{"compound": "L12 VPt₃", "system": "(111) slab, 6.7 Å film", "method": "CHGNet 0.3.0 (machine-learned potential)", "specific surface energy [J m-2]": 0.88}
{"compound": "TiFeB₂", "space_group": "Pmn2₁", "system": "(110) slab, 8.0 Å film", "method": "PBE", "remark": "not the ground state", "electron work function [eV]": 4.38}
{"compound": "CdSnMoO6", "space_group": "P312", "method": "PET-OMat-S (machine-learned potential)", "Hill shear modulus [GPa]": 36.69, "VRH Young's modulus [GPa]": 98.44, "C11 [GPa]": 219.4, "C12 [GPa]": 122.3, "C13 [GPa]": 58.72, "C33 [GPa]": 108.2}
{"compound": "TaWGe2Si2", "space_group": "Amm2", "system": "(010) surface, 9.3 Å film", "method": "r2SCAN", "electron work function [eV]": 4.25}